Computed values

defect complex of an oxygen vacancy and an added nitrogen atom near the a-SiO2/a-InGaZnO4 heterointerface (3.3 Å deep in a-InGaZnO4, measured from interface 1) was studied in DFT-r2SCAN (remark: one site in one model; includes a wider rearrangement of the stack; not checked against measurements), where its N binding energy at fixed charge state q = 0 (free-atom reference, positive = bound) equals 3.64 eV.